Computed values

According to rev-vdW-DF2//r²SCAN+rVV10, the reaction N-SiF3* + NH3 → N-SiF2(NH2)* + HF (co-reactant's ligand exchange; following N-H* + SiF4 → N-SiF3* + HF; the grafted Si is bonded to one NH of the surface) on β-Si₃N₄(0001) surface with 6.0 NH₂/nm² and 6.0 NH/nm² (simulation cell of area 1.50 nm²) (remark: r2SCAN+rVV10 missed its lab check on barriers) has a forward barrier from the adsorbed state of 0.76 eV, a ΔE‡ relative to separated reactants of 0.27 eV, a reverse activation energy relative to the adsorbed products of 0.25 eV and a maximum rise in energy from any state to a later one on the full reaction and desorption profile of 1.32 eV.
According to DFT-HSE06, a magnesium-on-aluminum substitution complexed with a gallium-on-aluminum substitution (Mg_Al–Ga_Al) in w-aluminum nitride (charge 0, spin 1/2, about Cs symmetry, nucleus: N with 3 Al at 1.84 to 1.88 Å and 1 Mg at 1.99 Å, 3.31 Å from the atom with the most spin, mean of 2 alike) has a ¹⁴N isotropic hyperfine coupling constant of 1.68 MHz, a dipolar hyperfine coupling T of ¹⁴N (A∥ = A_iso + 2T) of 2.28 MHz, a N↑ − N↓ in the atom's Voronoi cell of 0.042 electrons, a Ns↑ − Ns↓ in the atom's PAW sphere of 0.001 electrons and an atomic p spin population ρp (PAW sphere) of 0.030 electrons.
At the PBEsol on HSE06 geometries level, hydrogen in an interstitial position complexed with a vanadium-on-silicon substitution in 4H-silicon carbide (No. 186) (4H polytype, charge -2, spin 1, on the quasi-cubic site of Si, about Cs symmetry, nucleus: V with 1 H at 1.70 Å and 4 C at 2.05 to 2.10 Å, part of the defect and with the most spin) shows a N↑ − N↓ in the atom's Voronoi cell of 1.622 electrons.
At the rev-vdW-DF2 level, Zn substituted for one N atom in the top plane of the N-terminated ε-TaN(101̄1) surface (Zn displaced from the lattice site after relaxation) (remark: metastable, as the impurity lies lower away from the site) shows a height of Zn relative to the top atomic plane of the clean surface of 1.16 Å, a Zn displacement from the ideal lattice site of 1.22 Å, a closest zinc–tantalum contact distance of 2.66 Å, a closest zinc–nitrogen contact distance of 3.02 Å, a Zn Bader charge of -0.24 e and a greatest distance moved by a host atom of 0.12 Å.
According to r²SCAN+rVV10, the clean (110) surface of rutile-phase GeO₂ following HF adsorption to a coverage of 2.8 molecules/nm² (cell area 1.07 nm²) (remark: from a provisional projection; sensitive to the slab's thickness) has a mean ICOHP per F-Ge bond, added F with 1 Ge neighbors of -6.78 eV and a mean fluorine–germanium bond order (ICOBI) for added fluorine bound to 1 Ge of 0.56.
At the HSE06 on r²SCAN geometries level, an O atom (bonded to 1 In and 2 Ga; 2.55 Å from the defect) at an O vacancy holding one H (charge -1; as H on metal; the missing O was bonded to 3 Ga; nearest metals Ga at 1.6 Å, Ga at 1.7 Å, Ga at 2.1 Å, Ga at 3.4 Å and Ga at 3.5 Å) in amorphous InGaZnO_x (In/Ga/Zn molar ratio 1/4/1) (remark: such values missed their lab check; a learned potential made the glass; metals trap two of the electrons, and in HSE06 such forms are almost never as stable as charge +1) shows a ¹⁷O C_Q of 3.87 MHz.
According to DFT-PBEsol, the (7 5 1̄) surface plane of iridium (No. 225) (unreconstructed (110) vicinal) (remark: not checked against measurements) has a workfunction of 5.1 eV.
According to DFT-HSE06, an O vacancy with added N near the interface of amorphous La2O3 on amorphous SiO2 (1.8 Å into the amorphous La2O3 from interface 1) (remark: one site in one model; includes a wider rearrangement of the stack; this method missed its lab check) has a +1/-1 trap level above the valence band edge of amorphous La₂O₃ of 2.53 eV.
According to DFT-HSE06, an iridium-on-indium substitution (Ir_In) in AlInP₂ (No. 115) has a closest iridium–phosphorus distance, charge state -1 of 2.30 Å, an off-centre displacement of the Ir atom at charge -1 of 0.02 Å, a closest iridium–phosphorus distance, charge state -2 of 2.33 Å and an off-centre displacement of the Ir atom at charge -2 of 0.03 Å.
According to DD-r²SCAN, tantalum in an interstitial position (Taᵢ) in α-alumina (M_tot = 2 μ_B at q = +1, M_tot = 1 μ_B at q = 0) (remark: such values missed their lab check) has a vertical luminescence energy for conduction-band electron capture, initial defect charge +1 of 0.51 eV, a vertical excitation energy from the defect level to the CBM, initial charge state 0 of 3.70 eV, a vertical PL energy, valence band hole captured by the defect at q = 0 of 6.45 eV and a Franck-Condon photoionization energy for hole release from charge +1 of 9.64 eV.
At the r²SCAN+rVV10//rev-vdW-DF2 level, solid Sr(C14H23)2(thf) (C14H23 has SMILES CC(C)c1cc(C(C)C)c(C(C)C)[cH-]1) (molecular crystal, space group C2/c, 2 formula units per primitive cell) (remark: the same calculation in rev-vdW-DF2 missed its lab check on differences between like compounds; melting and decomposition are ignored) shows a common logarithm of the equilibrium vapor pressure in Pa at 25 °C of -12.0, a common logarithm of the equilibrium vapor pressure in Pa at 200 °C of -0.3, a common logarithm of the equilibrium vapor pressure in Pa at 250 °C of 1.6, a common logarithm of the equilibrium vapor pressure in Pa at 300 °C of 3.2 and a sublimation temperature T_sub at a vapour pressure of 1 mmHg of 539 K.
According to rev-vdW-DF2, the band of the antisymmetric Ti-Cl stretch of Cl bonded to Ru and Ti (one mode per cell) at the reacting site after the step TiCl3* → TiCl2* + Cl* (earlier: TiCl4 dissociates at its bond to Cl) on bare ruthenium (0001) substrate (simulation cell of 1.0 nm²) (remark: not checked against measurements; the product may have lower forms) has an IIR per cell (E ⊥ surface) of 0.0 km/mol.
According to DFT-r2SCAN, Cr in fcc Rh at the Σ = 11 symmetric tilt boundary, GB plane (113), rotation axis [11̄0] (1 solute atom per 0.84 nm²) (remark: not checked against measurements) has a ΔE_seg,FS from substitutional bulk Rh, minimum-energy site on either fracture surface, negative if bound of -0.12 eV.
At the r²SCAN on HSE06 geometries level, an oxygen vacancy defect complexed with a zinc-on-tin substitution (Vac_O–Zn_Sn) in cassiterite (tin dioxide) (charge +1, spin 1/2, about Cs symmetry, nucleus: Sn with 6 O at 2.06 to 2.08 Å, 4.82 Å from the atom with the most spin, mean of 2 alike) (remark: the isotropic part lacks core polarization) shows an a_iso(¹¹⁹Sn) of 21.0 MHz and an axial component b of the tin-119 hyperfine tensor (A∥ = A_iso + 2b) of -0.67 MHz.
According to ωB97M-V/SMD//B3LYP-D4, the aqueous cleavage of the Si-Si bond of SiF3-SiH2PH2 (a cluster model of phosphorus-doped silicon) by HF2⁻ (3 further explicit waters, etchant at 1 mol/L, an alternative to the lowest path found, associative path) (remark: this method missed its lab check; rough, as a constrained structure stands in for a saddle) has a Gibbs free energy barrier at 25 °C (largest rise from the reactants or any preceding minimum) of 57.0 kJ/mol.
According to DD-PBE0 on HSE06 geometries, a vanadium-on-gallium substitution in β-gallium oxide (charge +1, spin 1/2, on the Ga site with 6 O at a mean 2.00 Å, about Cs symmetry, nucleus: V with 6 O at 1.87 to 2.07 Å, part of the defect and with the most spin) (remark: not checked against measurements) has a ⁵¹V nuclear quadrupole coupling constant (NQCC) of -7.60 MHz.
According to LAK on r²SCAN geometries, an O atom (neighbours Zn at 1.97 Å (which has 4 O), In at 2.18 Å (6 O), In at 2.21 Å (5 O), In at 2.27 Å (4 O); 2.56 Å from the defect) at an O vacancy with one H 3.7 Å away (charge 0; as H on metal; the missing O was bonded to 2 In and 1 Ga; the metals nearest to the vacant site are In at 2.0 Å, Zn at 2.2 Å, Zn at 2.6 Å, Zn at 2.7 Å and Ga at 2.9 Å) in amorphous InGaZnO4 (cooled at 270 K/ps) (remark: a learned potential made the glass; it may ionize in a larger cell) has a Ns↑ − Ns↓ in the atom's PAW sphere of 0.015 electrons and a p-electron spin moment of the atom within its PAW sphere of 0.080 electrons.
At the PBEsol on HSE06 geometries level, a tungsten-on-hafnium substitution complexed with a lanthanum-on-zirconium substitution (W_Hf–La_Zr) in HZO (No. 7) (polar orthorhombic phase, Hf and Zr in alternate (001) planes, charge -1, spin 1, about C1 symmetry, nucleus: Hf with 7 O at 2.05 to 2.24 Å, 3.5 Å from the atom with the most spin) shows a N↑ − N↓ in the atom's Voronoi cell of 0.006 electrons.
According to DFT-HSE06, the S-decorated V_O near the interface between the (100) face of orthorhombic Hf₀.₅Zr₀.₅O₂ and amorphous SiO₂ (within orthorhombic-phase Hf₀.₅Zr₀.₅O₂ at a distance of 0.3 Å from interface 1) (remark: one site in one model; the passivant doesn't stay bonded at the defect; includes a wider rearrangement of the stack; its depth differs with its charge; this method missed its lab check) has a thermodynamic transition level (+6/+5) with respect to the valence band maximum of orthorhombic Hf₀.₅Zr₀.₅O₂ of 1.02 eV.
At the r²SCAN+rVV10 level, tetragonal P42/nmc HfO₂ with Y and W substituting 12.5% and 6.25% of the cations, respectively (zero external stress, random alloy modelled by one Hf₂₆Y₄W₂O₆₄ SQS) (remark: the tetragonal cell is distorted, and is tetragonal only on average) shows a mean BEC of Y of 3.99 e, a mean BEC of Hf of 5.29 e, a mean BEC of W of 6.53 e and a mean BEC of O of -2.60 e.
At the r²SCAN+rVV10 level, a surface C atom (bonded to 3 H, and to C of the adsorbate; 1.6 Å below the adsorbate-free surface's top heavy atom) beside reacted 3-hexyne (turned into C7H13 (with CH3 from the slab, on Si)) on amorphous SiO₂ terminated with 2.1 OSiMe3 and 2.1 OH per nm² (areal coverage of 0.69 per square nanometer) (remark: one small patch, and a learned potential made the glass; the surface is metastable, as it has a lower form; other products may be lower) shows a bond length d(C-H) of 1.09 Å and a d(C_surf–C_ads) of 1.50 Å.
According to DFT-r2SCAN, an extra H atom in amorphous Ta50C25N25 (mean over cells, most stable site half filled in equilibrium with ideal H2 gas) (remark: not checked against measurements; a cell of the glass isn't fully settled; a learned potential made the glass) has a decadic logarithm of the 25 °C gas pressure in bars of -9.5, a decadic logarithm of the 100 °C gas pressure in bars of -6.3 and a decadic logarithm of the 400 °C gas pressure in bars of -0.4.
At the r²SCAN with semicore states level, a Ga atom (bonded to 5 O at 1.90 to 2.03 Å) (the lower in coupling of 2 such) in amorphous oxide of In and Ga in the atomic ratio 1:5 (defect-free, melt-quenched sample 3) (remark: such values missed their lab check; a learned potential made the glass) shows a ⁷¹Ga QCC (C_Q) of -19.0 MHz.
At the r²SCAN-D4//ωB97X-D3(BJ) level, the dissociation of gaseous Co(CF₃)(CO)₄ into Co(CO)₄ and CF₃ (remark: not checked against measurements; the double hybrid and the other functionals disagree) shows a bond cleavage energy at 0 K of 2.10 eV.